{"formula": "Al7BN8", "sg": "No. 8", "case": "Pb on the Al site, alloy with ordered site occupancy, 4b crystallographic site with 4 adjacent nitrogen atoms, 1.90 Å away on average", "xc": "DD-RSH-CAM", "remark": "spin-orbit coupling matters here, and is left out; this method missed its lab check", "transition level above valence band (+1/0) [eV]": 3.79, "transition level below conduction band (+1/0) [eV]": 2.11, "transition level above valence band (0/-1) [eV]": 4.10, "transition level below conduction band (0/-1) [eV]": 1.79}
{"formula": "a shorted capacitor of polar (Pca21) Hf0.5Zr0.5O2 (001) between Mo(110) electrodes", "case": "8 cation planes thick, ordered alloy, bcc Mo strained to fit the film, abrupt single-domain model, polarization counted from cubic fluorite, with Sc in place of all the outermost cations and 1/2 O removed for each outermost cation at its top interface, at the bottom electrode", "xc": "r2SCAN+rVV10", "remark": "this method missed its lab check; includes any change in the interface's bonding", "change in the electron barrier on polarization switching (pointing away from the electrode minus toward it) [eV]": -0.01, "effective screening length [Å]": -0.001}
{"formula": "amorphous InGaZnO_x (In/Ga/Zn molar ratio 3/1/2)", "case": "Ga atom (bonded to 4 O; 2.53 Å from the defect) at an O vacancy with one H 4.4 Å away (charge -1; as H on metal; the missing O was bonded to 3 In; the metals nearest to the vacant site are In at 1.5 Å, In at 2.2 Å, Ga at 2.5 Å, In at 2.7 Å and In at 3.5 Å)", "xc": "DFT (r2SCAN)", "remark": "such values missed their lab check; a learned potential made the glass; it may ionize in a larger cell; metals trap two of the electrons, and in HSE06 such forms are almost never as stable as charge +1; includes a lasting rearrangement of the glass", "quadrupole coupling C_Q of ⁷¹Ga [MHz]": 27.8, "field-gradient asymmetry η": 0.61}
{"formula": "C on O's site with added H near the interface of amorphous Al2O3 on β-Ga2O3(-201)", "case": "3.4 Å into the β-Ga2O3 from interface 1", "xc": "HISS", "remark": "one site in one model; a metastable level in HSE06; the passivant doesn't stay bonded at the defect; includes a wider rearrangement of the stack; an unsure charge correction; the same calculation in HSE06 missed its lab check", "transition level above valence band of β-Ga2O3 (+5/+4) [eV]": 3.81, "transition level above valence band of β-Ga2O3 (+4/+3) [eV]": 2.21}
{"formula": "amorphous indium gallium oxide with an atomic In:Ga ratio of 2:1", "case": "In atom (bonded to 5 O; 3.22 Å from the defect) at interstitial H (charge -1; as a hydroxyl; nearest metals In at 2.8 Å, In at 2.8 Å, In at 3.0 Å, In at 3.0 Å and In at 3.2 Å)", "xc": "LAK on r2SCAN geometries", "remark": "such values missed their lab check, which had only other elements; a learned potential made the glass; metals trap two of the electrons, and in HSE06 such forms are almost never as stable as charge +1; includes a lasting rearrangement of the glass", "quadrupole coupling C_Q of ¹¹⁵In [MHz]": -281}
{"formula": "amorphous InGaZnO_x (In/Ga/Zn molar ratio 2/1/3)", "case": "O atom (neighbours Zn at 1.91 Å (which has 4 O), In at 2.06 Å (5 O), In at 2.14 Å (4 O); 3.15 Å from the defect) at an O vacancy (charge 0; the missing O was bonded to 1 In and 3 Zn; nearest metals In at 1.4 Å, Zn at 1.9 Å, Zn at 2.0 Å, Zn at 2.2 Å and Zn at 3.2 Å)", "xc": "LAK with a full core hole on r2SCAN geometries", "remark": "such values missed their lab check; a learned potential made the glass", "shift of the onset of the O K-edge absorption (relative to the same atom without the defect) [eV]": -0.68, "shift of the centroid of the O K-edge absorption (relative to the same atom without the defect) [eV]": 0.00}
{"formula": "O/Ge(100) at a coverage of 1.6 nm⁻² (substrate initially bare with p(2×2) buckled dimers)", "case": "recoil ejection of O from the surface, primary knock-on atom O, 0.10 Å deeper than the outermost atom, 2 O–Ge bonds to the slab, directed along the normal toward vacuum, 1.28 nm² cell, 0 K", "xc": "r2SCAN molecular dynamics", "remark": "this method missed its lab check on differences between elements' cohesive energies", "threshold recoil energy [eV]": 6.96, "ratio of the threshold recoil energy to the frozen-atom removal energy": 1.13}
{"formula": "HfZrO4", "sg": "Pc", "case": "Mg on Hf's site next to Si on Hf's site, polar orthorhombic phase, Hf and Zr in alternate (001) planes, charge -2, C1 symmetry, local vibrational mode: the 3rd highest of 3, mostly of atoms other than the defect's Si", "xc": "HSE06 at r2SCAN's lattice", "remark": "its lab check passed, but had no case like this", "harmonic wavenumber [cm-1]": 854}
{"formula": "NiSi", "sg": "No. 62", "case": "random substitution of silicon by gallium, 12.0 defects per 100 lattice sites, i.e. 24% of the Si sublattice, static lattice, directionally averaged", "xc": "LDA + Kubo-Greenwood on PBEsol geometries", "remark": "the extrapolation to zero broadening is over 20% unsure; a cell changed shape, which a film might not allow", "residual resistivity [μΩ cm]": 12.3, "residual resistivity per defect concentration [μΩ cm per % of sites]": 1.0}
{"formula": "wurtzite GaN", "sg": "P63mc", "case": "Li on Ga's site next to a vacancy of N, charge +1", "xc": "DFT (r2SCAN)", "remark": "such values missed their lab check, which had only other elements", "initial-state Ga 2p binding-energy shift from the perfect crystal (mean over 2 atoms 2.9 Å from the defect's centre) [eV]": 1.48, "initial-state Ga 2p binding-energy shift from the perfect crystal (one atom 3.0 Å from the defect's centre) [eV]": 1.37, "initial-state Ga 2p binding-energy shift from the perfect crystal (mean over 4 atoms 3.3 Å from the defect's centre) [eV]": -0.01, "initial-state Ga 2p binding-energy shift from the perfect crystal (mean over 2 atoms 3.7 Å from the defect's centre) [eV]": -0.09, "initial-state Ga 2p binding-energy shift from the perfect crystal (one atom 3.8 Å from the defect's centre) [eV]": -0.11, "initial-state Ga 2p binding-energy shift from the perfect crystal (one atom 3.9 Å from the defect's centre) [eV]": -0.11}
{"formula": "fragmentation of the Si(CH3)3(OC(CH3)(CHC(CH3)(O))) adsorbate into surface-bound Si(CH3)2(OC(CH3)(CHC(CH3)(O))) and CH3 species on the nickel (111) surface", "xc": "rev-vdW-DF2", "remark": "this method missed its lab check", "activation barrier from the adsorbed reactant [eV]": 1.08, "energy of the transition state relative to the gas-phase reactant [eV]": -0.85}
{"formula": "rutile GeO2", "sg": "No. 136", "case": "Ag diffusing interstitially, path: the lowest for long-range travel along one line, charge +2", "xc": "DFT (PBEsol)", "remark": "not checked against measurements", "migration barrier [eV]": 0.28, "migration volume (positive if pressure raises the barrier) [Å³]": -0.6}
{"formula": "bare wurtzite ZnO(10-10)", "case": "reaction H2 → H* + H* (dissociative adsorption), 1.34 nm² cell", "xc": "rev-vdW-DF2//r2SCAN+rVV10", "remark": "r2SCAN+rVV10 missed its lab check on barriers; a product with both H on O may be much lower", "reverse barrier [eV]": 0.37}
{"formula": "gaseous Zr(MeCp)Me(OMe)", "case": "name: methoxo(methyl)(methylcyclopentadienyl)zirconium", "xc": "G0W0@ωB97X-D3(BJ)//ωB97X-D3(BJ)", "remark": "not checked against measurements", "binding energy of occupied level 1 (counted from the highest, with levels of like energy grouped) [eV]": 5.9, "binding energy of occupied level 2 (counted from the highest, with levels of like energy grouped) [eV]": 8.6, "binding energy of occupied level 3 (counted from the highest, with levels of like energy grouped) [eV]": 9.0, "binding energy of occupied level 4 (counted from the highest, with levels of like energy grouped) [eV]": 9.1, "binding energy of occupied level 5 (counted from the highest, with levels of like energy grouped) [eV]": 10.6, "binding energy of occupied level 6 (counted from the highest, with levels of like energy grouped) [eV]": 12.6}
{"formula": "monoclinic ZrO2", "sg": "P21/c", "case": "N on O's site next to Ti on Zr's site, charge +2, spin 1/2, on the O site with 3 Zr at a mean 2.09 Å, about C1 symmetry, nucleus: Zr with 7 O at 2.02 to 2.29 Å, 3.07 Å from the atom with the most spin", "xc": "PBEsol on HSE06 geometries", "remark": "hardly checked against measurements for such a metal; the isotropic part lacks core polarization", "axial ⁹¹Zr hyperfine coupling b (A∥ = a + 2b) [MHz]": -3.75}
{"formula": "In2O3 in the amorphous phase", "case": "In atom (bonded to 5 O; 2.73 Å from the defect) at interstitial H (charge -1; as a hydroxyl; nearest metals In at 2.5 Å, In at 2.6 Å, In at 2.6 Å, In at 2.7 Å and In at 3.0 Å)", "xc": "DFT (r2SCAN)", "remark": "not checked against measurements; a learned potential made the glass; it may ionize in a larger cell; metals trap two of the electrons, and in HSE06 such forms are almost never as stable as charge +1; includes a lasting rearrangement of the glass; without the cell's charged background, about 0.2 eV higher per unit of positive charge; with the core hole its sign may differ", "initial-state In 1s binding-energy shift (relative to its element's mean in the defect-free film) [eV]": 0.58, "initial-state In 1s binding-energy shift (relative to the same atom without the defect) [eV]": 0.04}